CaHgSn2 (P4/mmm, #123) by PET-OMat-S (machine-learned potential) → G_Hill 14.94 GPa, Young's modulus E in the Hill approximation 39.93 GPa, C11 60.54 GPa, C12 40.29 GPa, C13 25.02 GPa, C33 65.19 GPa
Co3Pd (P-6m2) by EAM (force field) → G_Hill 56.90 GPa, Young's modulus E in the Hill approximation 154.2 GPa, C11 258.7 GPa, C12 157.5 GPa, C13 121.3 GPa, C33 282.0 GPa
K2ReBr6 (Fm-3m, #225), on the lattice of K2ReCl6 by DFT (PBE) → G_Hill 11.77 GPa, Young's modulus E in the Hill approximation 31.37 GPa, C11 41.52 GPa, C12 26.22 GPa, C44 15.70 GPa, largest single-site spin moment (m_max) 2.308 μ_B
Al2NP (P-4m2, #115) by MACE-MPA-0 (machine-learned potential) → G_Hill 52.54 GPa, Young's modulus E in the Hill approximation 138.4 GPa, C11 180.9 GPa, C12 79.03 GPa, C13 111.4 GPa, C33 178.4 GPa
Nb3WPt4Si4 (Pm, #6) by MACE-MPA-0 (machine-learned potential) → G_Hill 82.83 GPa, Young's modulus E in the Hill approximation 225.2 GPa, polycrystalline Poisson's ratio ν (Hill average) 0.360, longitudinal sound velocity v_l (polycrystalline) 5.503 km s⁻¹, polycrystalline transverse sound velocity 2.576 km s⁻¹, Θ_D (elastic) 349.9 K
behierite (BTaO4) by MACE-MPA-0 (machine-learned potential) → G_Hill 154.2 GPa, Young's modulus E in the Hill approximation 386.7 GPa, C11 503.0 GPa, C12 25.99 GPa, C13 186.9 GPa, C33 636.8 GPa
Sc2GaAlO6 (R3, #146) by MACE-MPA-0 (machine-learned potential) → G_Hill 87.38 GPa, Young's modulus E in the Hill approximation 224.7 GPa, C11 336.1 GPa, C12 156.0 GPa, C13 97.03 GPa, C33 240.8 GPa
KLaZr2O6 (P4/mmm, #123) by MACE-MPA-0 (machine-learned potential) → G_Hill 79.35 GPa, Young's modulus E in the Hill approximation 205.0 GPa, C11 291.8 GPa, C12 82.66 GPa, C13 99.61 GPa, C33 334.3 GPa
BaCl2 (Fm-3m), on the lattice of SrCl2 by r2SCAN meta-GGA → G_Hill 14.14 GPa, Young's modulus E in the Hill approximation 39.43 GPa, C11 88.37 GPa, C12 49.29 GPa, C44 11.36 GPa
TiSiC2 (P3m1, #156) by PET-OMat-S (machine-learned potential) → G_Hill 64.47 GPa, Young's modulus E in the Hill approximation 172.2 GPa, C11 320.1 GPa, C12 105.8 GPa, C13 88.73 GPa, C33 361.7 GPa
InGaNAs (R3m) by PET-OMat-S (machine-learned potential) → G_Hill 40.43 GPa, Young's modulus E in the Hill approximation 103.8 GPa, C11 149.4 GPa, C12 50.61 GPa, C13 37.65 GPa, C33 167.1 GPa
Li2HfWO6 (R3, #146) by SevenNet-0 (machine-learned potential) → G_Hill 74.21 GPa, Young's modulus E in the Hill approximation 184.6 GPa, C11 207.1 GPa, C12 53.25 GPa, C13 86.38 GPa, C33 220.2 GPa